Computed values

zirconium disulphide [P2_1/c], (001)-oriented surface, 12.4 Å film
functional: PBE
electron affinity: 4.48 eV

zircon-type scandium orthoarsenate [I4_1/amd], (110)-oriented surface, 7.2 Å film
functional: LDA
electron affinity: 5.08 eV

ordered Mg0.5Cd0.5Cl2 [C2/m], nanosheet, 2 layers
functional: PBE+D3(BJ)
electron affinity: 3.77 eV

Ge2SiN4 [P2_1/m], (010)-oriented surface, 6.0 Å film
functional: HSE06@PBE
electron affinity: 4.47 eV

TlCl [Fm-3m], (001) surface, 13.1 Å film
functional: PBEsol
electron affinity: 2.71 eV

ScAlN2 [C2/m], (010) surface, 4.5 Å film
functional: PBEsol
electron affinity: 3.48 eV

lithium aluminum tetrafluoride [P-43m], (110)-oriented surface, 8.8 Å film
functional: vdW-DF-cx
electron affinity: 2.88 eV

wurtzite magnesium telluride, (10-10)-oriented surface, 16.0 Å film
functional: PBEsol
electron affinity: 3.68 eV